orthorhombic SrZrPd4Ga4 intermetallic in No. 35, Ag_Pd defect (site 2 of 3), on 1 of 12 sublattice sites
functional: PBE
substitution energy: 1.05 eV

trigonal Mo3TiSe3Te5 in No. 156, Br_Se defect (site 3 of 3), on 1 of 9 sublattice sites
functional: LDA
substitution energy: 0.40 eV

monoclinic SnGe2O6 in No. 15, vanadium at the tin position, on 1 of 4 sublattice sites
functional: r2SCAN
substitution energy: -2.08 eV

cubic tin silicide SnSi7 in No. 215, Ga_Si defect (next to 3 Si and 1 Sn), on 1 of 28 sublattice sites
functional: PET-OMAD-S (machine-learned potential)
substitution energy: 0.14 eV

2H-SnS2 in P-3m1, Al substituting for Sn, under -1.2% of biaxial strain in the (0001) plane, 1 in 9
functional: MACE-MPA-0 (machine-learned potential)
remark: doubtful: it includes the strain energy of another functional's geometry
substitution energy: -0.90 eV

tetragonal strontium gold silicide SrAuSi3 in No. 107, Ge_Si defect (5-fold site), on 1 of 15 sublattice sites
functional: r2SCAN
substitution energy: 0.05 eV

BiInS3, Sn substituting for In in a sheet, 1 in 7
functional: LDA
remark: doubtful: it includes the strain energy of another functional's geometry
substitution energy: 0.77 eV

cubic NbCo2 intermetallic in No. 227, Ta_Nb defect, on 1 of 8 sublattice sites
functional: PET-OMat-S (machine-learned potential)
substitution energy: -0.22 eV

Ga5P2As3 in R3m, Si substituting for As (site 2 of 3), 1 in 12
functional: SevenNet-0 (machine-learned potential)
substitution energy: 0.87 eV

BAlN2 in P-4m2, Si substituting for Al, under -1% of biaxial strain in the (001) plane (on the ordered crystal's own axes), 1 in 8
functional: PBEsol
substitution energy: 1.71 eV

rhombohedral bismuth antimonide Bi5Sb3 in No. 160, As_Sb defect, on 1 of 12 sublattice sites
functional: PET-OMAD-S (machine-learned potential)
substitution energy: 0.08 eV

cubic platinum palladium silicide PtPdSi in No. 216, Cu_Pd defect, on 1 of 8 sublattice sites
functional: PBE
remark: doubtful
substitution energy: 0.97 eV

cubic Mg4TeSe3 in No. 215, As_Se defect, on 1 of 12 sublattice sites
functional: PBEsol
substitution energy: 2.82 eV

trigonal Hf6CN5 in No. 164, O_N defect (site 1 of 3), on 1 of 15 sublattice sites
functional: PBEsol
remark: doubtful: it includes the strain energy of another functional's geometry
substitution energy: -0.93 eV

monoclinic WSeS (tungsten sulfoselenide) in No. 12, P_S defect (site 1 of 2), on 1 of 8 sublattice sites
functional: PBE+D3(BJ)
substitution energy: 1.76 eV

Ge2Sc2Te5 in P-3m1, Mg substituting for Sc, 1 in 8
functional: SCAN
remark: doubtful: it includes the strain energy of another functional's geometry
substitution energy: 1.91 eV

tetragonal ZnCr2O4 (zinc chromite) in No. 141, In_Zn defect, on 1 of 4 sublattice sites
functional: PBE
remark: doubtful: it includes the strain energy of another functional's geometry
substitution energy: 1.92 eV

orthorhombic rhenium nitride Re3N in No. 38, W_Re defect (12-fold site), +3% (11-20) epitaxial strain, dopant fraction 1/24
functional: PET-OMat-S (machine-learned potential)
substitution energy: 0.28 eV

hexagonal MoTaS2Se2 in No. 187, Bi_Ta defect, on 1 of 4 sublattice sites
functional: rVV10
remark: doubtful: it includes the strain energy of another functional's geometry
substitution energy: 4.35 eV

trigonal GaTlSSe in No. 156, I_Se defect (next to 3 Ga), on 1 of 8 sublattice sites
functional: PBE+D3(BJ)
remark: doubtful
substitution energy: 0.72 eV

monoclinic SnGe4SeTe4 in No. 8, I_Te defect (site 4 of 4), on 1 of 12 sublattice sites
functional: r2SCAN
remark: doubtful: it includes the strain energy of another functional's geometry
substitution energy: 0.74 eV

chalcopyrite CdGeAs2 in I-42d, Ga substituting for Ge, 1 in 8
functional: PET-OMAD-S (machine-learned potential)
substitution energy: -0.32 eV

trigonal Au2CuSn3 intermetallic in No. 164, As_Sn defect (site 1 of 3), on 1 of 18 sublattice sites
functional: PBEsol
substitution energy: 0.58 eV

fcc rhodium metal, Cu_Rh defect, on 1 of 27 sublattice sites
functional: MACE-MPA-0 (machine-learned potential)
substitution energy: 0.30 eV

Ti4GeC3 in P-43m, As substituting for Ge, 1 in 4
functional: PET-OMAD-S+D3(BJ) (machine-learned potential)
substitution energy: -1.82 eV

Ge2Si in P3m1, As substituting for Si (site 3 of 4), 1 in 12
functional: r2SCAN
remark: doubtful: it includes the strain energy of another functional's geometry
substitution energy: 0.69 eV

rhombohedral scandium indium aluminum oxide Sc2InAlO6 in No. 146, Ti_Al defect, on 1 of 4 sublattice sites
functional: PBE
remark: doubtful: it includes the strain energy of another functional's geometry
substitution energy: 0.59 eV

orthorhombic hafnium zirconium oxide HfZr3O8 in No. 25, N_O defect (site 6 of 6), on 1 of 16 sublattice sites
functional: PBEsol
remark: doubtful: it includes the strain energy of another functional's geometry
substitution energy: 5.26 eV

tetragonal TaWMo intermetallic in No. 107, Ti_Ta defect, on 1 of 9 sublattice sites
functional: LDA
remark: doubtful: it includes the strain energy of another functional's geometry
substitution energy: -0.11 eV

VW3Ge2Si6 in C2/m, Ga substituting for Si (next to 1 Ge, 4 Si, 3 V and 2 W), 1 in 18
functional: PET-OMat-S (machine-learned potential)
substitution energy: 0.67 eV

orthorhombic indium gallium phosphide In3GaP4 in No. 38, As_P defect (next to 2 Ga and 2 In), +2.25% (001) epitaxial strain, dopant fraction 1/16
functional: r²SCAN+rVV10
remark: doubtful: it includes the strain energy of another functional's geometry
substitution energy: -0.09 eV

monoclinic strontium hafnium ruthenium oxide Sr2HfRuO6 in No. 12, Ag_Sr defect, on 1 of 8 sublattice sites
functional: MACE-MPA-0 (machine-learned potential)
substitution energy: 5.73 eV